Calculated properties

Crystal, Space group, Case, Functional, Remark, Result
Mg₅La₄Y, P4/mmm, -, PET-OMat-S (machine-learned potential), -, lowest zone-center optical phonon frequency (negative if imaginary) 44.44 cm⁻¹
(010) NiSn₂ surface, Pnma, 8.0 Å thick, LDA, doubtful: it includes the strain energy of another functional's geometry, surface energy 1.06 J m-2
Sr₃IrO₆, P2₁/c, "neutral Sr vacancy (VSr) (8-fold site), 40-atom simulation cell, with respect to the elemental phases", SOGGA, not the ground state; doubtful: it includes the strain energy of another functional's geometry, defect formation energy 6.56 eV
portlandite (CaH₂O₂), -, "neutral native O interstitial (Oᵢ), 45-atom simulation cell", HISS, -, computed width of the largest electronic gap close to E_F 6.732 eV; computed electronic gap between occupied and empty levels 6.732 eV
defect chalcopyrite HgAl₂S₄, -, "neutral Hg on the S site (HgS), 35-atom simulation cell", r2SCAN, -, total spin magnetic moment of the cell 2 μB; largest atomic spin magnetic moment 0.189 μB
MgIn2Po4, I-42m, "(101) surface, 17.1 Å film", r2SCAN, -, EA 4.45 eV
1T-TaS2, P-3m1, "V substituting for Ta, 1 in 9", r2SCAN+D3(BJ), -, energy of substitution -0.14 eV
ZrSn₃S₈, P3̄m1, "S-site P (PS) (site 4 of 4), substitution level 1/24", Hartree-Fock, -, total spin magnetic moment of the cell 1 μB; largest atomic spin magnetic moment 0.389 μB
Co₃Ni₃Cu₄, P3m1, -, r2SCAN, -, density of states within about 0.4 eV of the Fermi energy 0.709 states/eV per atom; largest atomic spin magnetic moment 1.980 μB
IrPtNi₂Al₄, I4mm, -, r2SCAN, -, density of states within about 0.2 eV of the Fermi energy 0.435 states/eV per atom
Zr₃TaS₈, R3̄m, "neutral S vacancy (VS) (next to 1 Ta and 2 Zr), 24-atom simulation cell", r2SCAN+D3(BJ), -, density of states within about 0.4 eV of the Fermi energy 0.372 states/eV per atom
BaNi2Si, P63/mmc, -, r2SCAN, -, a-axis lattice constant 4.043 angstrom; cell parameter along the c axis 11.14 angstrom